Calculated properties

gaseous TiCl3(py), name: trichloro(pyridine)titanium; ωB97M-V//ωB97X-D3(BJ) (remark: not checked against measurements); adiabatic electron affinity EA_ad: 1.53 eV
gaseous S(NEt2)2, name: bis(diethylamido)sulfur; PBE0-D3(BJ)//ωB97X-D3(BJ) (remark: not checked against measurements; the ion is at best metastable); adiabatic EA with the anion optimized to a complex of weakly interacting fragments: -0.31 eV; vertical detachment energy of the anion (weakly bound fragments): 1.92 eV
gaseous AsH(NEtMe)2, name: bis(ethylmethylamino)arsine; PBE0-D3(BJ)//ωB97X-D3(BJ) (remark: not checked against measurements; the ion is at best metastable); adiabatic electron affinity EA_ad: -0.43 eV; vertical detachment energy of the anion: 0.99 eV
gaseous SeMe(tBu), name: (tert-butyl)(methyl)selenium; PBE0-D3(BJ)//ωB97X-D3(BJ) (remark: not checked against measurements; the ion is at best metastable); adiabatic EA with the anion optimized to a complex of weakly interacting fragments: -0.42 eV; vertical detachment energy of the anion (weakly bound fragments): 1.86 eV
gaseous MgCp(vinyl), name: (cyclopentadienyl)(vinyl)magnesium; B2GP-PLYP-D3(BJ)//ωB97X-D3(BJ) (remark: not checked against measurements; the ion is at best metastable); adiabatic electron affinity EA_ad: -0.08 eV; vertical detachment energy of the anion: 0.46 eV
gaseous B(CH2Ph)Cl2, name: (benzyl)dichloroborane; CCSD(T)//ωB97X-D3(BJ) (remark: not checked against measurements); adiabatic electron affinity EA_ad: 0.32 eV; vertical detachment energy of the anion: 1.27 eV
gaseous Zr(OMe)4(NCMe), name: (acetonitrile)tetramethoxozirconium; r²SCAN-D4//ωB97X-D3(BJ) (remark: not checked against measurements; the ion may have a lower form); AEA (anion rearranges): 0.45 eV
gaseous Fe(CO)4(NCMe), name: (acetonitrile)tetracarbonyliron; PBE0-D3(BJ)//ωB97X-D3(BJ) (remark: not checked against measurements; the double hybrid and the other functionals disagree; the ion may have a lower form); adiabatic EA with the anion optimized to a complex of weakly interacting fragments: 1.69 eV
gaseous BMe2(NHMe2), name: (dimethylamine)dimethylboron; ωB97M-V//ωB97X-D3(BJ) (remark: not checked against measurements; the ion is at best metastable); adiabatic EA with the anion optimized to a complex of weakly interacting fragments: -0.55 eV
gaseous HfCl4(NCMe), name: (acetonitrile)tetrachlorohafnium; CCSD(T)//ωB97X-D3(BJ) (remark: not checked against measurements; the ion may have a lower form); AEA (anion rearranges): 1.25 eV